First-principles data

Compound  System  Functional  Remark  Bader charge of interlayer C, averaged over atoms [e]  Nearest-neighbor C-Al distance (shortest) [Å]  Nearest-neighbor C-Ru distance (shortest) [Å]
hcp Ru(0001) / 7.2 C atoms per nm² / CsCl-type RuAl(110) junction  stacking listed from the bottom, 15:8 coincidence supercell, up to 2% strain, close-packed rows aligned  r2SCAN  an idealized interface  -1.04  2.04  1.90